Calculations on Si–C bond cleavage in the SiC or SiCO cluster model Si(OH)3-CH2SiH3 by F⁻ in aqueous solution (no further explicit waters, etchant at 1 mol/L, associative path) with PBE0-D3(BJ)/SMD//B3LYP-D4 (remark: this method missed its lab check; the change with temperature is unreliable; B3LYP-D4 and ωB97M-V disagree, so the saddle may be misplaced; with so few waters the separated reactants lie too high, so the etchant seems too reactive) yield a lg(k/s⁻¹) per bond from Eyring theory at 80 °C and c(etchant) = 1 mol/L of -0.5.

With HSE06 + Boltzmann transport with a constant mean free path, we obtain for In2Ca4N (I41/amd, #141) (DFT-r2SCAN optimised crystal structure) (remark: the same calculation in r2SCAN missed its lab check; so anisotropic that a polycrystal's value can lie far from the mean) a single-band carrier concentration at 295 K from the absolute value of the mean RH of 0.500 ×10²² cm⁻³ and a Hall mobility at 295 K normalized to a 1 nm mean free path of 3.21 cm²/Vs.

With ωB97M-V//r²SCAN+rVV10 with a CCSD(T) cluster correction, we obtain for the reaction GeH4(g) + Cl* → H* + GeH3Cl(g) (exchange with a surface group; the two bonds swap partners) at a surface Si atom on biaxially strained Cl-covered Si(001)-(2×1), ε = −3.0% (2.22 nm² slab cell) (remark: not checked against measurements) an adsorption energy prior to reaction, negative for binding of -0.16 eV, a reaction energy ΔE, separated reactants → separated products of 0.21 eV and an energy change from separated reactants to products still adsorbed on the surface of 0.32 eV.

With r²SCAN+rVV10, we obtain for Hf(NEtMe)4 adsorbed on α-quartz SiO2(0001) with 9.7 geminal silanols per nm² (undissociated, 0.70 molecules/nm²) (remark: at best metastable, as a reacted form is lower in r2SCAN+rVV10) a total Bader charge summed over the adsorbate atoms, net of nuclear charge of 0.03 e and an E_vac(after adsorption) − E_vac(before adsorption) of -0.17 eV.

Calculations on aqueous [Ru(HSO4)(H2O)5]²⁺ (octahedral, doublet, ligand bound by 1 sulfuryl O, protonated at sulfuryl O; ligand, in any protonation state: sulfate) with ωB97M-V/SMD//B3LYP-D4 with no outer waters yield an IAO-derived charge on the ruthenium atom of 1.43 e, an intrinsic atomic orbital charge on the hydrogen sulfate ligand of -0.65 e, an average intrinsic atomic orbital (IAO) charge per coordinated water molecule of 0.24 e, a most positive H atomic charge (IAO) of 0.462 e and a spin density condensed to the ruthenium atom of 0.91.

Calculations on AlB2-type TaB2 (P6/mmm, #191) with r²SCAN with spin–orbit coupling + Boltzmann transport (remark: the same calculation in r2SCAN missed its lab check; the phonons aren't converged) yield an a-axis electron mean free path at 295 K, ρλ/ρph of 4.70 nm, a phonon-limited electron mean free path at 295 K along the c axis, calculated as ρλ divided by the phonon-limited resistivity of 4.60 nm, an a-axis electron mean free path at 295 K (current-weighted average) of 5.48 nm and a c-axis electron mean free path at 295 K (current-weighted average) of 5.35 nm.

With r²SCAN+rVV10, we obtain for a Cl atom (bonded to Ti of the surface) of reacted ClF3 (split into Cl (on Ti) and 3 × F (on Ti)) on bare C54-TiSi2(001) (coverage 0.64 per nm²) (remark: the thin slab distorts; the surface is metastable, as it has a lower form; other products may be lower) an interatomic distance of the Cl-Ti bond (adsorbate to substrate) of 2.25 Å and a height along the surface normal, measured from the adsorbate-free slab's topmost heavy atom of 2.3 Å.

Calculations on the gas-phase dissociative ionization e⁻ + Al(iBu)Cl2 → AlCl2 + iBu⁺ (rearranged) + 2 e⁻ with PBE0-D3(BJ)//ωB97X-D3(BJ) (remark: not checked against measurements) yield a minimum energy thermochemically required for the reaction at 0 K of 9.70 eV.